Task: estimate the r²SCAN result for Sc₂Cr₄Al₃C₃ (C2/m).
Answer: average volume per atom 12.7 A^3/atom

Q: What does r²SCAN+U give for NiAlCrO₄ (P2/c)?
A: The formation energy is -2.42 eV per atom.

Q: What does PBE force theorem give for LaMnNi4 (Cmmm) (transition: Curie)?
A: The Curie–Weiss temperature from the magnetic force theorem is 441 K, the magnon bandwidth from the magnetic force theorem is 82 meV and the magnon stiffness calculated with the force theorem is 213 meV Å².

Task: estimate the r²SCANh result for Na₃In₂RhS₆ (C2/m).
Answer: formation energy -1.08 eV per atom